Computed values

SrCa2Te2Se (space group C2/m) / optB88-vdW (remark: doubtful: it includes the strain energy of another functional's geometry) / SrCa2Te3–SrCa2Se3 mixing energy (P-3m1 endmembers as reference): 20.07 meV per atom